First-principles data

Task: estimate the rev-vdW-DF2 result for Hf2ZrMoSe8 (C2/m, No. 12).
Answer: average distance from the Mo site to its 6 nearest neighbors 2.598 Å

Q: What does r2SCAN+rVV10 give for Mo4Se2TeS5 (Cm, No. 8)?
A: The average distance from the Mo site to its 6 nearest neighbors is 2.504 Å.

Q: What does DFT-r2SCAN give for CrMoP8 (C2)?
A: The average distance from the Mo site to its 6 nearest neighbors is 2.413 Å.

Task: estimate the DFT-PBEsol result for ZnMoSe4 (P2/c).
Answer: average distance from the Mo site to its 6 nearest neighbors 2.495 Å

Q: What does r2SCAN+rVV10 give for MoPt2Se6 (C2/m, No. 12)?
A: The average distance from the Mo site to its 6 nearest neighbors is 2.595 Å.

Q: What does r2SCAN+rVV10 give for SnMoS4 (P2/m, No. 10)?
A: The average distance from the Mo site to its 6 nearest neighbors is 2.429 Å.

Q: What does DFT-r2SCAN give for Mg2ZrMoN4 (P2/m, No. 10)?
A: The average distance from the Mo site to its 6 nearest neighbors is 2.158 Å.

Task: estimate the r2SCAN+D3(BJ) result for VMoSe3Te (Cm).
Answer: average distance from the Mo site to its 6 nearest neighbors 2.610 Å

Task: estimate the DFT-r2SCAN result for Sr2Mo3O8 (C2/m).
Answer: average distance from the Mo site to its 6 nearest neighbors 2.047 Å

Q: What does DFT-r2SCAN give for Mo3Se2S2 (C2/m, No. 12)?
A: The average distance from the Mo site to its 6 nearest neighbors is 2.531 Å.

Task: estimate the rVV10 result for Pt2MoS6 (C2/m, No. 12).
Answer: average distance from the Mo site to its 6 nearest neighbors 2.486 Å

Task: estimate the DFT-r2SCAN result for MoZrW2C4 (P2/m, No. 10).
Answer: average distance from the Mo site to its 6 nearest neighbors 2.239 Å